crystal & symmetry & case & method & remark & result \\
\hline
MgScCu$_4$ & #216 & - & HSE06 hybrid DFT & - & bulk modulus 97 GPa \\
La2NiCuGe2 & P-6m2 & - & SevenNet-l3i5 (machine-learned potential) & without LO-TO splitting & highest zone-center phonon frequency 188 cm⁻¹ \\
Hf$_4$Mn$_3$Ir & #47 & - & PBEsol+DMFT & - & theoretical band gap 0.0 eV \\
Sc$_2$GaAl$_2$N$_5$ & #166 & neutral Al-on-Ga antisite defect (Al$_{\mathrm{Ga}}$), vs. pure elements, 40 atoms/cell & AM05 & doubtful: it includes the strain energy of another functional's geometry & formation energy -2.3 eV \\
K4Ta3BiO12 & Im-3m & neutral O interstitial, 40-atom cell, from the pure elements & r2SCAN meta-GGA & - & formation energy 2.5 eV \\
HgZn$_4$STe$_4$ & #44 & (1 0 0)-oriented surface, 8.5 Å thin film & r2SCAN meta-GGA & - & ionization potential 5.6 eV \\
Ti$_4$VO$_8$ & #12 & neutral O vacancy (Vac$_{\mathrm{O}}$) (next to 2 Ti and 1 V), vs. pure elements, 26 atoms/cell & r2SCAN meta-GGA & - & formation energy 5.4 eV \\
NbV$_3$O$_8$ & #6 & - & DFT (PBEsol) & - & volume 11 Å³ per atom \\
Ca$_5$Au$_4$In & #123 & - & HSE12s & - & density of states within about 0.2 eV of the Fermi level 0.518 states/eV per atom \\
Au2Zn3Sn2 & P63/mmc & Cu substituting for Au (11-fold site), 1 in 12 & PET-OMAD-S (machine-learned potential) & - & substitution energy 0.4 eV \\
Ta2Nb3CN4 & P-6m2 & Mo substituting for Nb (site 2 of 2), 1 in 12 & DFT-LDA & - & density of states within about 0.4 eV of the Fermi level 0.265 states/eV per atom \\
Mg$_3$In$_2$Ga & #65 & (0 1 0)-oriented surface, 20.4 Å thin film & DFT-LDA & - & work function 4.0 eV \\